Calculated properties

r²SCAN ΔSCF on r²SCAN+rVV10 geometries gives a C atom (in a molecule with no bond to the surface; bonded to H and 2 C) of intact adsorbed acetylacetone (enol) on amorphous SiO2 bearing 4.1 OH groups per square nanometer (surface coverage 0.69 nm⁻²) (remark: not checked against measurements; one small patch, and a learned potential made the glass; the surface is metastable, as it has a lower form) a core-level C 1s binding-energy shift (relative to C bonded to H and 2 C in gaseous Hacac) of -0.08 eV, an initial-state part of the C 1s shift (relative to C bonded to H and 2 C in gaseous Hacac) of 0.63 eV and a final-state (screening) part of the C 1s shift (relative to C bonded to H and 2 C in gaseous Hacac) of -0.71 eV.